First-principles data

At the PBEsol level, the band of the antisymmetric N-C stretch of CH3 bonded to N (mixed with the rock of CH3 bonded to N; the lower in wavenumber of 2 such; one mode per cell) at the reacting site before the step SiMe3* → SiMe2* + Me* (earlier: SiMe3(NMe2) dissociates at its bond to NMe2) on bare (111)-oriented Ir (A_cell = 1.0 nm²) shows an average bond length for the stretching mode of 1.464 Å.
According to PBE0-D3(BJ)/SMD//B3LYP-D4, the aqueous-phase reaction of Si(OH)3-OH with water that breaks the Si–O bond (neat H₂O, associative path, 2 added explicit H₂O) (remark: this method missed its lab check; in ωB97M-V/SMD it lies below a neighboring minimum, so is no barrier from that side) has a ΔG‡(TS1) relative to separated reactants (Si–O formation + 2 H transfers, 25 °C) of 87.5 kJ/mol and a Gibbs energy change from the separated reactants to transition state 2 (Si–O bond scission accompanied by 2 hydrogen transfers) at 25 °C of 88.1 kJ/mol.
According to r2SCAN, one argon atom introduced into the amorphous Ti37Al27C36 structure (in one cell, at the highest saddle of the easiest endless path, with nearby atoms Ti 2.30, C 2.48, Al 2.56, Ti 2.63 Å away, without zero-point energy) (remark: not checked against measurements; a saddle's energy may be too low, if the glass itself settled; an unconverged hop may be higher; for H in metallic glasses such barriers are mostly above the measured ones; a learned potential made the glass) has an E_P per atom, from Ar gas of 6.62 eV.
At the r2SCAN+rVV10//rev-vdW-DF2 level, the conversion of surface-bound Al(CH3)3 and MoO2I2 into surface-bound Al(CH3)3I and MoO2I on Mo(111) (remark: this method puts whole depositions too far uphill; a bond is so stretched that an adsorbate may be little more than its pieces; a pose with a barely broken bond is lower) shows a ΔE of reaction with adsorbates at infinite separation of 2.22 eV.
At the HSE06 level, Cu on B's site in BN (F-43m) (net spin 1 μB at charge -1 and 0 μB at charge -2) shows a (-2/-1) level relative to the valence band maximum of 3.76 eV and a (-2/-1) level's depth below the conduction band minimum of 2.03 eV.
According to LAK on r2SCAN geometries, Zn-substituted SiGe (F-43m, 1.56% Zn occupancy on the Ge site, 3.7×10²⁰ cm⁻³) (periodically doped ordered alloy, neutral impurities, r2SCAN cell parameters from before doping, excluding SOC) (remark: not checked against measurements) has a Fermi level depth below the valence band maximum (undoped host, rigid-band approximation, same hole concentration) of 0.289 eV and a rigid-band DOS at E_F of the host at the same p-type carrier concentration of 4.1e+21 per eV per cm³.
At the r2SCAN+rVV10//rev-vdW-DF2 level, the reaction Al(N(CH3)2)(Me-amd)* → Al(N(CH3)2)* + Me-amd* on Al/Cu-terminated θ-CuAl2(101) (Me-amd: N,N'-dimethylacetamidinate) (remark: the same calculation in rev-vdW-DF2 missed its lab check; the saddle has no imaginary mode on a rigid slab) shows a forward activation barrier from the adsorbed reactant of 1.23 eV.
At the rev-vdW-DF2 level, the surface step W(C6H6)* + O* → W* + cyclo[CH(O)CHCHCHCHCH]* on W(110) (remark: this method missed its lab check; an adsorbate's ring lies on the surface, and has nearly left its metal; the barrier may be far too high, as the path may not begin at the reactant's lowest pose; only an estimate, as no saddle converged) shows a ΔE‡ from the separately adsorbed reactants of 2.46 eV.
According to HSE06, the Nb_Zr–Y_Zr pair in m-O2Zr (charge +1, spin 1/2, about C1 symmetry, nucleus: Nb with 7 O at 1.89 to 2.28 Å, part of the defect, 3.69 Å from the atom with the most spin) has a local spin population from Voronoi analysis of -0.002 electrons and a d-orbital spin population in the atom's PAW sphere of -0.002 electrons.
At the HSE06 level, Rh_Hf in hafnium zirconium oxide HfZrO4 (Pc, #7) (N↑ − N↓ equivalent to 0 μB at q = -3 and 1 μB at q = -4, higher-lying local minimum at q = -3) (remark: it has rearranged away from the named sites; one charge is never the lowest (negative U); such values missed their lab check) shows a reorganisation energy λ for q = -3, starting at the q = -4 equilibrium geometry of 1.52 eV, a Huang–Rhys factor S for relaxation in charge state -3 from the geometry of charge state -4 of 43, an effective phonon energy ħΩ in charge state -3, along the -3/-4 configuration coordinate of 31 meV, a reorganisation energy λ for q = -4, starting at the q = -3 equilibrium geometry of 1.43 eV, a Huang–Rhys factor S for relaxation in charge state -4 from the geometry of charge state -3 of 54 and an effective phonon energy ħΩ in charge state -4, along the -3/-4 configuration coordinate of 23 meV.
At the transition-state theory on ωB97M-V//r2SCAN+rVV10 level, the reaction O-SnMe3* + H2O → O-SnMe2(OH)* + CH4 (co-reactant's ligand exchange; following O-H* + SnMe4 → O-SnMe3* + CH4; the grafted Sn is bonded to one O of the surface) on hydroxylated bixbyite In2O3(111) surface with a bridging OH density of 3.4 nm⁻² (lateral cell area of 1.78 nm²) (remark: r2SCAN+rVV10 missed its lab check on barriers; a higher saddle may lie on the way; the barrier may be largely the molecule's release from another site) shows a log₁₀ of the first-order rate constant for reaction from the adsorbed state, in s⁻¹, at 400 °C of -0.5.
According to DD-RSH-CAM, interstitial F in Ga7AlAs8 (F-43m) (an ordered alloy) (remark: a lower state may be missing; this method missed its lab check) has a q_max (stable charge states) of 1 e and a lowest stable charge state of -1 e.
At the r2SCAN level, interstitial H in a stack of amorphous Ta2O5 between TiN(001) electrodes with 5.2 more O per nm² (3.3 Å inside the electrode from interface 1, 8.6×10¹³ per cm²) (remark: one site in one model) shows a closest-neighbor bond length of the H atom, to Ti of 1.780 Å and a net Bader charge of the H atom of -0.39 e.
According to HSE06, the Au_Si–C_i pair in diamond cubic Si (total magnetic moment 2 μB for q = +1 and 1 μB for q = 0) (remark: the same atoms are lower as another defect; the spin is unsure; from an extrapolated curve; such barriers missed their lab check, and real ones can be far lower) has a classical hole capture barrier at charge 0 from the configuration coordinate diagram of 0.00 eV.
At the HSE06 on r2SCAN geometries level, an O atom (bonded to 4 In; 3.98 Å from the defect) (the lower in coupling of 2 such) at interstitial H (charge +1; as a hydroxyl; nearest metals In at 2.6 Å, In at 2.6 Å, In at 2.6 Å, In at 2.8 Å and In at 3.2 Å) in amorphous In-Ga-O with In:Ga = 3:1 (remark: such values missed their lab check; a learned potential made the glass; includes a lasting rearrangement of the glass) shows a ¹⁷O quadrupole coupling constant (C_Q) of -2.45 MHz.
According to r2SCAN-D4//ωB97X-D3(BJ), gas-phase negative ion formation via e⁻ + MoCl5(NiPr2) → MoCl4(NiPr2) + Cl⁻ (remark: not checked against measurements) has a thermochemical threshold at 0 K of -2.31 eV.
According to r2SCAN, the 12 O atoms (those within 4 Å of the defect) at an O vacancy (charge 0; the missing O was bonded to 4 Zn; nearest metals Zn at 1.6 Å, Zn at 1.7 Å, Zn at 1.9 Å, Zn at 2.4 Å and Zn at 3.1 Å) in amorphous Ga-Zn-O with Ga:Zn = 1:5 (remark: not checked against measurements; a learned potential made the glass) has a mean initial-state O 1s core-level shift (CLS) in binding energy vs. the same atoms without the defect of -0.18 eV.
According to transition-state theory on r2SCAN+rVV10, the reaction O-H* + Mn(iPr-amd)2 → O-Mn(iPr-amd)* + HiPr-amd (first ligand exchange; iPr-amd = N,N'-diisopropylacetamidinato) on hydroxylated α-Al2O3(0001) with 15.3 bridging OH/nm² (lateral cell area of 1.37 nm²) (remark: this method missed its lab check on barriers; crowded by its periodic images; the products lie above the transition state) has a log₁₀ of the first-order rate constant for reaction from the adsorbed state, in s⁻¹, at 100 °C of 9.8, a log₁₀ of the first-order rate constant for reaction from the adsorbed state, in s⁻¹, at 200 °C of 10.5, a log₁₀ of the first-order rate constant for reaction from the adsorbed state, in s⁻¹, at 300 °C of 10.9 and a log₁₀ of the first-order rate constant for reaction from the adsorbed state, in s⁻¹, at 400 °C of 11.2.
At the HSE06 level, Al on Hf's site next to Ta on Hf's site in HfO2 (Pca21) (in its lowest form at each charge) (remark: not checked against measurements) shows a relaxation volume (charge state -1, electron reservoir at the VBM) of -3.4 Å³ and a relaxation volume for q = -1, E_F at the CBM of -4.8 Å³.
According to rev-vdW-DF2, the reaction H2* + I* → HI* + H* on Sc/Si-terminated ScSi(010) (axes c < a < b) has a H–H separation in the transition state of the bond undergoing scission of 2.71 Å, a TS H···I distance (bond formation) of 1.69 Å, an imaginary frequency of the transition state (magnitude, rigid slab) of 46 cm^-1, a total net Bader charge of the adsorbed species in the TS geometry of -0.79 e and a zero-point energy contribution to the forward activation barrier of -0.08 eV.
At the LAK + defect scattering theory level, interstitial O next to a vacancy of Al in Al3Zr (I4/mmm) (vacancy on the 4e Al site, D023 structure) (remark: not checked against measurements) shows an orientationally averaged specific residual resistivity (dilute limit) of 52.4 μΩ cm per at.%.
According to rev-vdW-DF2 on r2SCAN+rVV10 geometries, one triplet O2 molecule in a-Al3O3N (single-cell bottleneck, center-to-nearest-atom distance 1.08 Å in the pristine glass, closest approach 2.01 Å between O and Al) (remark: not checked against measurements; a learned potential made the glass; bonds of the glass change; the search can miss sites where the gas takes an electron or reacts; for the intact gas, which may also react with the glass; the gas is partly an ion, which semilocal DFT favours; some of the gas's spin passes to the glass; the barrier is only a lower bound for its path) has a permeation activation energy E_P (maximum along the most favorable pathway through the glass, measured from the free gas) of 3.31 eV and a bottleneck energy of the easiest diffusion path through the glass, relative to the most stable site of 1.59 eV.
At the HSE06 level, the Sb_Ge–V_Ge pair in diamond-cubic Ge (Fd-3m, #227) (at the measured lattice, charge 0, spin 1/2, about Cs symmetry, nucleus: Ge with 4 Ge at 2.45 to 2.49 Å, 5.98 Å from the atom with the most spin, mean of 2 alike) (remark: the isotropic part lacks core polarization) shows an isotropic ⁷³Ge hyperfine constant of -13.4 MHz and a b(⁷³Ge) (hyperfine tensor with A∥ = a + 2b) of -1.02 MHz.
According to binary-encounter-Bethe (BEB) theory on G0W0 levels//ωB97X-D3(BJ), gaseous La(OEt)3 (name: triethoxolanthanum) (remark: not checked against measurements) has a Maxwellian electron-impact ionization rate coefficient at T_e = 2 eV of 8.9e-16 m³/s, a Maxwellian electron-impact ionization rate coefficient at T_e = 3 eV of 6.7e-15 m³/s, a Maxwellian electron-impact ionization rate coefficient at T_e = 5 eV of 4.2e-14 m³/s and a Maxwellian electron-impact ionization rate coefficient at T_e = 10 eV of 2.1e-13 m³/s.